Computed values

When butter of arsenic (space group No. 148) is calculated with r²SCAN+D4, the calculated band gap is 4.11 eV.